Computed values

crystal; system; theory; remark; lg θ_eq for molecular adsorption at 250 °C, with no reactions considered
dried amorphous SiO2, with strained, exposed Si and 1.4 free OH per nm²; tricarbonyl(trimethylenemethane)ruthenium adsorbed, 1.45 nm² cell, gas at 10 Pa; transition-state theory on ωB97M-V//r2SCAN+rVV10; "not checked against measurements; one patch of a glass that a learned potential made; the slab has a lower form"; -7.4
a-Si3N4 surface bearing 4.3 NH2 groups and 4.3 NH groups per nm²; "tetrakis(ethylmethylamido)hafnium adsorbed on a full inhibitor layer of acetic acid (bound by AcOH + NH2* → C2H3O2* + NH3; 4.3 per nm²), 10 Pa gas pressure, 1.16 nm² cell"; transition-state theory on HSE06-D3(BJ)//r2SCAN+rVV10; "not checked against measurements; crowded by its periodic images; one patch of a glass that a learned potential made; the slab has a lower form; with estimated vibrations"; -7.9